Task: estimate the PET-OMat-S+D3(BJ) (machine-learned potential) result for WMo3S4Se2Te2 (P3m1) (8% unlike-species pairs, P3m1 ordering).
Answer: energy difference ΔE with respect to the P3m1 arrangement having 0% dissimilar-atom pairs -0.332 meV/atom

Task: estimate the LDA result for W3S2Se2Te2 (P3m1) (4% unlike-species pairs, P3m1 ordering) (remark: doubtful: it includes the strain energy of another functional's geometry).
Answer: energy difference ΔE with respect to the P3m1 arrangement having 0% dissimilar-atom pairs -3.440 meV/atom

Task: estimate the rVV10 result for WMo2S2Se2Te2 (P3m1) (8% unlike-species pairs, P3m1 ordering) (remark: doubtful: a label or description may not fit the structure that was computed).
Answer: energy difference ΔE with respect to the P3m1 arrangement having 0% dissimilar-atom pairs -1.109 meV/atom

Q: What does HSEsol give for Ta3NbW2C3 (P3m1) (12% unlike-species pairs, P3m1 ordering) (remark: doubtful: it includes the strain energy of another functional's geometry)?
A: The energy difference ΔE with respect to the P3m1 arrangement having 0% dissimilar-atom pairs is -9.448 meV/atom.

Q: What does rMS-RPBEl give for V3WSi2C6 (P3m1) (P3m1 order with 17% unlike pairs) (remark: doubtful: it includes the strain energy of another functional's geometry)?
A: The energy difference ΔE with respect to the P3m1 arrangement having 0% dissimilar-atom pairs is -10.17 meV/atom.